According to r2SCAN + Boltzmann transport with a constant mean free path, C40 VSi<sub>2</sub> (r2SCAN structure) (remark: this method missed its lab check; the bands' parts of the mean Hall coefficient nearly cancel, so unequal scattering could change even its sign) has an ordinary R<sub>H</sub> (B ∥ a, B → 0, 295 K) of -1.30 ×10⁻¹⁰ m³/C, an ordinary weak-field Hall coefficient at 295 K with the field along the c axis (negative for electron-like carriers) of 1.19 ×10⁻¹⁰ m³/C and an ordinary Hall coefficient R<sub>0</sub> in the weak-field limit at 295 K, averaged over directions (negative for electron-like carriers) of -0.469 ×10⁻¹⁰ m³/C.
According to HSE06 + Boltzmann transport with a constant mean free path, Hf5Ge3 (P63/mcm) (r2SCAN structure) (remark: the same calculation in r2SCAN missed its lab check) has an ordinary R<sub>H</sub> (B ∥ a, B → 0, 295 K) of -1.50 ×10⁻¹⁰ m³/C, an ordinary weak-field Hall coefficient at 295 K with the field along the c axis (negative for electron-like carriers) of 12.6 ×10⁻¹⁰ m³/C and an ordinary Hall coefficient R<sub>0</sub> in the weak-field limit at 295 K, averaged over directions (negative for electron-like carriers) of 3.21 ×10⁻¹⁰ m³/C.